Calculated properties

crystal, symmetry, case, method, result
rhombohedral BiNbC2, R3m, -, PBE+D3(BJ), formation energy per atom 0.77 eV per atom
rutile-type tungsten dioxide, -, "(100) face, thickness t = 10.0 Å", DFT (PBE), density of states within about 0.2 eV of the Fermi energy 0.334 states/eV per atom